Simulation summary

Task: estimate the RPA@PBEsol result for CoNi2Ga [No. 123] (remark: doubtful: it includes the strain energy of another functional's geometry).
Answer: formation energy per atom -0.21 eV/atom

Q: What does r²SCAN give for MgHgPb2As4 [No. 82]?
A: The atomic volume is 29.7 Å³ per atom.

Q: What does r²SCAN give for Cd2Sn2SiO8 [No. 12]?
A: The a-axis lattice constant is 12.68 Å, the cell length b is 3.112 Å, the c lattice constant is 10.10 Å, the volumetric mass density is 6.125 g cm⁻³, the average nearest-neighbour interatomic distance is 1.951 Å and the β angle of the conventional unit cell is 122.7 deg.

Q: What does r2SCANh give for MgCd2Zn3Te6 [No. 8]?
A: The theoretical bandgap energy is 1.95 eV.

Q: What does revTPSS give for MnB4 [Immm]?
A: The net magnetization is 0.11 μB per atom.

Task: estimate the WC result for FeCoNi2 [No. 139] ((001) plane strained biaxially by +2.4%).
Answer: net magnetization 1.45 μB per atom

Task: estimate the HSE03 result for In2Al2PAs3 [Cmm2] (+3% biaxial strain in the (001) plane, other dimensions held).
Answer: theoretical bandgap energy 1.18 eV

Task: estimate the rVV10 result for SnBrI [Pnma] (+1.5% biaxial strain in the (001) plane).
Answer: electron band mass 0.41 m_0